NaCl-type aluminum phosphide by SCAN → formation energy -0.4 eV/atom; vs experimental value: AlP (cubic, F-43m): formation enthalpy -164.4 kJ/mol (298 K)
Ga2AlBN4 in Cm by r2SCAN+rVV10 → mean electron effective mass 0.30 m_e
TiNbCrN3 (titanium niobium chromium nitride) in P-3m1, P-3m1 ordering, 0% unlike pairs by DFT (r2SCAN) (remark: doubtful: it includes the strain energy of another functional's geometry) → energy relative to the P3m1 order 10.34 meV/atom
GeSi2 in Cm, +1.5% biaxial strain in the (001) plane by optB86b-vdW → calculated smallest direct gap 0.580 eV